compound & system & method & remark & result \\
\hline
W-on-Al substitutional defect at a CsCl-type RuAl Σ5 (310)[001] symmetric tilt CSL boundary & 1.18 solute atoms per nm² & DFT-PBEsol & not checked against measurements; the solute's site lies off the boundary plane & segregation energy from the same sort of site in bulk RuAl (negative if bound) at the most stable site 0.41 eV \\
diffusion of the Sc self-interstitial along the Σ11 (113)[1-10] symmetric tilt grain boundary in L12 Al3Sc & - & RPBE & not checked against measurements; a path might leave an antisite behind; may depend on the cell's width & energy barrier to migration along [33$\bar{2}$] 2.53 eV \\